At the DFT-HSE06 level, SrMnF6 [R-3m, rhombohedral] shows an electronic permittivity of 2.57, a refractive index of 1.60, a birefringence of 0.059, a reflectance below the gap of 0.053 and an electronic polarisability of 8.11 Å³ per formula unit.

At the r²SCAN and r²SCAN+rVV10 level, hafnium trisulphide (HfS3) [Cmcm, orthorhombic] shows an electronic permittivity of 6.60, an ionic permittivity of 3.08, a refractive index of 2.57, a birefringence of 0.537, a reflectance below the gap of 0.193 and an electronic polarisability of 13.0 Å³ per formula unit.

According to DFT-HSE06, CrSnMoO6 [P42nm, tetragonal] has an electronic permittivity of 5.53, a refractive index of 2.35, a birefringence of 0.145, a reflectance below the gap of 0.162 and an electronic polarisability of 14.3 Å³ per formula unit.

At the DFT-HSE06 level, TiNbF6 [I4/mmm, tetragonal] shows an electronic permittivity of 2.82, a refractive index of 1.68, a birefringence of 0.124, a reflectance below the gap of 0.064 and an electronic polarisability of 12.0 Å³ per formula unit.